Crystal, Symmetry, Theory, Result
Li₄MgRh₃O₈, R-3m, r2SCAN meta-GGA, average atomic basin volume of lithium from Bader analysis 3.0 Å³; average atomic basin volume of magnesium from Bader analysis 4.4 Å³; average atomic basin volume of rhodium from Bader analysis 11.3 Å³; average atomic basin volume of oxygen from Bader analysis 12.2 Å³
HfV₂O₇, Pa-3, r2SCAN meta-GGA, average atomic basin volume of hafnium from Bader analysis 10.1 Å³; average atomic basin volume of vanadium from Bader analysis 7.8 Å³; average atomic basin volume of oxygen from Bader analysis 18.7 Å³
Ca3Pt9GeB2, P-3m1, r2SCAN meta-GGA, average atomic basin volume of calcium from Bader analysis 12.4 Å³; average atomic basin volume of platinum from Bader analysis 21.5 Å³; average atomic basin volume of germanium from Bader analysis 14.2 Å³; average atomic basin volume of boron from Bader analysis 5.6 Å³
Sr2UN3, Fddd, r2SCAN meta-GGA, average atomic basin volume of strontium from Bader analysis 17.5 Å³; average atomic basin volume of uranium from Bader analysis 17.0 Å³; average atomic basin volume of nitrogen from Bader analysis 16.5 Å³
Mg₂RhSi₂, P4/mbm, r2SCAN meta-GGA, average atomic basin volume of magnesium from Bader analysis 5.9 Å³; average atomic basin volume of rhodium from Bader analysis 24.8 Å³; average atomic basin volume of silicon from Bader analysis 22.0 Å³
SrGeN₂, I-42d, r2SCAN meta-GGA, average atomic basin volume of strontium from Bader analysis 16.7 Å³; average atomic basin volume of germanium from Bader analysis 9.3 Å³; average atomic basin volume of nitrogen from Bader analysis 15.6 Å³
Li₃PaTi₂Te₆, C2/m, r²SCAN+rVV10, average atomic basin volume of lithium from Bader analysis 4.1 Å³; average atomic basin volume of protactinium from Bader analysis 22.2 Å³; average atomic basin volume of titanium from Bader analysis 12.8 Å³; average atomic basin volume of tellurium from Bader analysis 40.8 Å³
Cs₂LiCmAt₆, Fm-3m, r²SCAN+rVV10, average atomic basin volume of cesium from Bader analysis 44.4 Å³; average atomic basin volume of lithium from Bader analysis 4.2 Å³; average Bader volume of Cm 22.0 Å³; average atomic basin volume of astatine from Bader analysis 57.8 Å³
C6H7ClN2O2, P-1, r²SCAN+rVV10, average atomic basin volume of carbon from Bader analysis 10.2 Å³; average atomic basin volume of hydrogen from Bader analysis 4.3 Å³; average atomic basin volume of oxygen from Bader analysis 16.0 Å³; average atomic basin volume of nitrogen from Bader analysis 9.8 Å³; average atomic basin volume of chlorine from Bader analysis 32.9 Å³
CuNiPdO₄, Imma, r²SCAN+U, average atomic basin volume of copper from Bader analysis 11.5 Å³; average atomic basin volume of nickel from Bader analysis 8.4 Å³; average atomic basin volume of palladium from Bader analysis 10.7 Å³; average atomic basin volume of oxygen from Bader analysis 11.1 Å³
LaPtAl₅, P4/mmm, r2SCAN meta-GGA, average atomic basin volume of lanthanum from Bader analysis 21.5 Å³; average atomic basin volume of platinum from Bader analysis 40.4 Å³; average atomic basin volume of aluminum from Bader analysis 14.9 Å³
NbMoSi, Pnma, r2SCAN meta-GGA, average atomic basin volume of niobium from Bader analysis 14.6 Å³; average atomic basin volume of molybdenum from Bader analysis 16.0 Å³; average atomic basin volume of silicon from Bader analysis 15.8 Å³
La₇Zn₃N₂, Cmmm, r2SCAN meta-GGA, average atomic basin volume of lanthanum from Bader analysis 25.9 Å³; average atomic basin volume of zinc from Bader analysis 33.8 Å³; average atomic basin volume of nitrogen from Bader analysis 14.3 Å³
VFe4Pt5, P4/mmm, r2SCAN meta-GGA, average atomic basin volume of vanadium from Bader analysis 9.4 Å³; average atomic basin volume of iron from Bader analysis 10.2 Å³; average atomic basin volume of platinum from Bader analysis 17.8 Å³
BaYPd₄In₂, P-6m2, r2SCAN meta-GGA, average atomic basin volume of barium from Bader analysis 28.6 Å³; average atomic basin volume of yttrium from Bader analysis 15.4 Å³; average atomic basin volume of palladium from Bader analysis 23.6 Å³; average atomic basin volume of indium from Bader analysis 22.2 Å³
YScC, C2/m, r²SCAN+rVV10, average atomic basin volume of yttrium from Bader analysis 19.9 Å³; average atomic basin volume of scandium from Bader analysis 17.5 Å³; average atomic basin volume of carbon from Bader analysis 20.4 Å³
Mg3CuZn8, R3m, r2SCAN meta-GGA, average atomic basin volume of magnesium from Bader analysis 6.4 Å³; average atomic basin volume of copper from Bader analysis 17.3 Å³; average atomic basin volume of zinc from Bader analysis 18.4 Å³
SrVHO2, P4/mmm, r2SCAN meta-GGA, average atomic basin volume of strontium from Bader analysis 15.6 Å³; average atomic basin volume of vanadium from Bader analysis 8.5 Å³; average atomic basin volume of oxygen from Bader analysis 12.6 Å³; average atomic basin volume of hydrogen from Bader analysis 7.3 Å³
NiScS₂, P3m1, r2SCAN meta-GGA, average atomic basin volume of nickel from Bader analysis 12.3 Å³; average atomic basin volume of scandium from Bader analysis 10.1 Å³; average atomic basin volume of sulfur from Bader analysis 23.2 Å³
Y₃Sn₇, Cmmm, r2SCAN meta-GGA, average atomic basin volume of yttrium from Bader analysis 17.2 Å³; average atomic basin volume of tin from Bader analysis 30.0 Å³
alpha-Rb₂Al₂O(BO₃)₂, -, r2SCAN meta-GGA, average atomic basin volume of rubidium from Bader analysis 26.6 Å³; average atomic basin volume of aluminum from Bader analysis 3.5 Å³; average atomic basin volume of boron from Bader analysis 1.7 Å³; average atomic basin volume of oxygen from Bader analysis 18.3 Å³
V3CrGa2N2, P3m1, r2SCAN meta-GGA, average atomic basin volume of vanadium from Bader analysis 9.8 Å³; average atomic basin volume of chromium from Bader analysis 9.9 Å³; average atomic basin volume of gallium from Bader analysis 17.3 Å³; average atomic basin volume of nitrogen from Bader analysis 9.7 Å³
Na₂Pb₃ThSe₆, C2/m, r²SCAN+rVV10, average atomic basin volume of sodium from Bader analysis 9.7 Å³; average atomic basin volume of lead from Bader analysis 25.6 Å³; average atomic basin volume of thorium from Bader analysis 22.3 Å³; average atomic basin volume of selenium from Bader analysis 36.1 Å³
Cm₃P₂S, Immm, r2SCAN meta-GGA, average Bader volume of Cm 20.2 Å³; average atomic basin volume of phosphorus from Bader analysis 27.7 Å³; average atomic basin volume of sulfur from Bader analysis 25.9 Å³
TlAgBeBr₄, P2₁/m, r²SCAN+rVV10, average atomic basin volume of thallium from Bader analysis 31.4 Å³; average atomic basin volume of silver from Bader analysis 20.5 Å³; average atomic basin volume of beryllium from Bader analysis 2.1 Å³; average atomic basin volume of bromine from Bader analysis 33.7 Å³
MgO₆H₁₂I₈, P-1, r²SCAN+rVV10, average atomic basin volume of magnesium from Bader analysis 4.5 Å³; average atomic basin volume of oxygen from Bader analysis 18.7 Å³; average atomic basin volume of hydrogen from Bader analysis 2.6 Å³; average atomic basin volume of iodine from Bader analysis 45.5 Å³
ZrFePt₆, P4/mmm, r2SCAN meta-GGA, average atomic basin volume of zirconium from Bader analysis 11.2 Å³; average atomic basin volume of iron from Bader analysis 9.8 Å³; average atomic basin volume of platinum from Bader analysis 17.1 Å³
Tl₂CrF₅, P4/mmm, r²SCAN+U, average atomic basin volume of thallium from Bader analysis 29.1 Å³; average atomic basin volume of chromium from Bader analysis 7.3 Å³; average atomic basin volume of fluorine from Bader analysis 14.5 Å³
CdV₂(P₂O₇)₂, P-1, r²SCAN+U, average atomic basin volume of cadmium from Bader analysis 16.0 Å³; average atomic basin volume of vanadium from Bader analysis 8.0 Å³; average atomic basin volume of phosphorus from Bader analysis 2.8 Å³; average atomic basin volume of oxygen from Bader analysis 14.8 Å³
PtAuGa₄, P4/mmm, r2SCAN meta-GGA, average atomic basin volume of platinum from Bader analysis 23.9 Å³; average atomic basin volume of gold from Bader analysis 24.6 Å³; average atomic basin volume of gallium from Bader analysis 15.0 Å³
C32H16I2N8Sn, P-1, r²SCAN+rVV10, average atomic basin volume of tin from Bader analysis 11.7 Å³; average atomic basin volume of carbon from Bader analysis 10.1 Å³; average atomic basin volume of nitrogen from Bader analysis 15.3 Å³; average atomic basin volume of hydrogen from Bader analysis 7.0 Å³; average atomic basin volume of iodine from Bader analysis 52.3 Å³
C₁₂H₁₂N₂, P-1, r²SCAN+rVV10, average atomic basin volume of carbon from Bader analysis 10.6 Å³; average atomic basin volume of hydrogen from Bader analysis 6.3 Å³; average atomic basin volume of nitrogen from Bader analysis 14.1 Å³